DFT results

formula & space group & functional & remark & hole eff. mass (directional harmonic avg.) [m_e] \\
\hline
Rb$_{2}$NaInI$_{4}$ & P2/m, No. 10 & r²SCAN & doubtful & 1.126 \\
Ag$_{3}$VTe$_{4}$ & P$\bar{4}$3m, No. 215 & MN15-L & - & 0.453 \\